First-principles data

We ran PET-OMat-S (machine-learned potential) on CaHfPt$_2$Sn (I$\bar{4}$m2, no. 119) and found that its G$_{Hill}$ is 22.73 GPa, its E$_{VRH}$ is 63.52 GPa, its elastic stiffness c11 is 112.4 GPa, its elastic stiffness c12 is 88.86 GPa, its elastic stiffness c13 is 95.04 GPa and its elastic stiffness c33 is 167.2 GPa.
When CsCaP (P$\bar{6}$2m, no. 189) is calculated with optB88-vdW, the E$_{form}$ is -0.41 eV per atom.
When ZrRuFeSi (F$\bar{4}$3m, no. 216) is calculated with AM05 (remark: without LO-TO splitting), the highest-frequency Γ mode without LO–TO splitting is 282 cm⁻¹.
When YCu$_3$Ga$_2$ (Cmmm, no. 65) (in the unit cell of YCu$_3$Al$_2$) is calculated with DFT (LDA), the density of electronic states g(E) within roughly 0.2 eV on either side of the Fermi level is 0.366 states/eV per atom.
When GaAl4As2N3 (C2) is calculated with DFT-PBEsol, the E$_{form}$ is -0.72 eV per atom.
We ran DFT-HSE06 on CsYSeTe (R3m, no. 160) (in the unit cell of CsAcSeTe) and found that its theoretical minimum direct energy gap is 2.896 eV.
We ran optB86b-vdW on TaIrCoNi (I$\bar{4}$m2, no. 119) and found that its density of electronic states g(E) within roughly 0.2 eV on either side of the Fermi level is 1.167 states/eV per atom, its ⟨v$_F$⟩ is 2.557 10⁵ m/s, its spin polarization near E$_F$ is -36.47 % and its maximum local spin moment is 0.611 μ_B.
When PbCd$_2$SeS$_2$ (Cm, no. 8) is calculated with MS1, the harmonic mean of the directional hole effective masses is 1.342 m0.
When BaMg2CdGa (I4mm) is calculated with PET-MAD-S 1.6 (machine-learned potential), the G$_{Hill}$ is 15.79 GPa, the E$_{VRH}$ is 41.03 GPa, the elastic stiffness c11 is 55.34 GPa, the elastic stiffness c12 is 16.86 GPa, the elastic stiffness c13 is 30.14 GPa and the elastic stiffness c33 is 41.58 GPa.
When Hf$_2$Ga (I4/mmm, no. 139) is calculated with RPA@r2SCAN, the E$_{form}$ is -0.34 eV per atom.
When Mg3AlGaO6 (R3m) is calculated with DFT-PBEsol, the E$_{form}$ is -2.51 eV per atom.
We ran HSEsol on RuIr (Pmma, no. 51) and found that its density of electronic states g(E) within roughly 0.2 eV on either side of the Fermi level is 0.634 states/eV per atom and its ⟨v$_F$⟩ is 6.642 10⁵ m/s.
We ran PET-MAD-S 1.6 (machine-learned potential) on CaMgGa$_3$ (I$\bar{4}$m2, no. 119) and found that its softest optical mode frequency at q = 0 (negative if unstable) is 81.82 cm⁻¹.
We ran SevenNet-0 (machine-learned potential) on GaInSSe (R3m, no. 160) (remark: without LO-TO splitting) and found that its highest-frequency Γ mode without LO–TO splitting is 255 cm⁻¹.
When Mo$_2$Au (Fmmm, no. 69) is calculated with DFT-r2SCAN, the unit cell dimension a is 3.279 Å, the unit-cell parameter b is 4.348 Å, the unit-cell edge length c is 13.61 Å, the ρ$_{calc}$ is 13.31 g/cm³, the average nearest-neighbor distance is 2.702 Å and the average distance between Mo and its 12 nearest neighbours is 2.871 Å.
We ran DFT-HSE06 on GeSeH$_2$ (Cm, no. 8) (in the unit cell of GeSH$_2$) and found that its theoretical minimum direct energy gap is 3.341 eV.
When AgO (P4$_2$/mmc, no. 131) is calculated with rSCAN, the density of electronic states g(E) within roughly 0.2 eV on either side of the Fermi level is 0.426 states/eV per atom and the ⟨v$_F$⟩ is 3.687 10⁵ m/s.
When Ag$_2$SnSb$_2$ (R$\bar{3}$m, no. 166) is calculated with LDA (VWN), the density of electronic states g(E) within roughly 0.2 eV on either side of the Fermi level is 0.496 states/eV per atom.
When WMnAl (I4mm, no. 107) is calculated with DFT-HSE06, the E$_{form}$ is 0.43 eV per atom.
We ran optB88-vdW on YScN$_2$ (Pmmn, no. 59) (biaxial ε$_∥$ = +0.75%, (001) plane) (remark: doubtful: the gap is so narrow that the bands may be crossed or inverted) and found that its theoretical minimum direct energy gap is 0.094 eV.
When CdGe$_2$As$_2$ (R$\bar{3}$m, no. 166) is calculated with HSE12s, the theoretical band gap is 0.00 eV.
When Ta$_5$MoN$_6$ (Imm2, no. 44) is calculated with DFT-PBEsol, the elastic-constant Debye temperature T$_D$ is 536.4 K.
When Sr$_2$ZnCd$_3$Ga$_2$Si$_2$ (C2, no. 5) is calculated with SG4, the density of electronic states g(E) within roughly 0.2 eV on either side of the Fermi level is 0.242 states/eV per atom.
When germanane (GeH) (P$\bar{3}$m1, no. 164) (in the unit cell of SiH) is calculated with DFT-HSE06, the theoretical minimum direct energy gap is 2.549 eV.
When ScGa$_2$AlO$_6$ (C2/m, no. 12) is calculated with DFT-HSE06, the ρ$_{calc}$ is 5.028 g/cm³, the average nearest-neighbor distance is 1.851 Å, the unit cell dimension a is 9.068 Å, the unit-cell parameter b is 5.351 Å, the unit-cell edge length c is 4.865 Å and the cell angle beta (conventional cell) is 120.7 deg.
We ran HSEsol on RuCoPbO$_6$ (P312, no. 149) (pressurized to 4 GPa) and found that its net magnetization is 0.33 μ_B/atom.
When Ca$_4$MgTe$_5$ (Immm, no. 71) (biaxial ε$_∥$ = -1%, (001) plane) is calculated with DFT-r2SCAN, the strain energy per atom is 1.691 meV/atom and the average in-plane stress (tensile positive) is -0.878 GPa.
We ran r2SCAN+D3(BJ) on MgCdZn2S4 (I-4) and found that its total (electronic + ionic) dielectric constant is 7.9.
When ordered CdS$_{0.5}$Se$_{0.5}$ (I$\bar{4}$2d, no. 122) is calculated with DFT-HSE06, the theoretical band gap is 1.75 eV.
We ran DFT-r2SCAN on La2InNiB2N2 (P-4m2) and found that its average volume per atom is 14.6 Å³ per atom.
When ZrPd$_2$O$_6$ (P$\bar{3}$1m, no. 162) is calculated with DFT-r2SCAN (remark: without LO-TO splitting), the highest-frequency Γ mode without LO–TO splitting is 728 cm⁻¹.
When AgLi$_2$LaP$_2$ (P$\bar{3}$m1, no. 164) (+3% strain along the [0001] axis, no transverse cell relaxation) is calculated with DFT (LDA), the strain energy per atom is 6.539 meV/atom and the σ$_{uniaxial}$ (tensile > 0) is 4.157 GPa.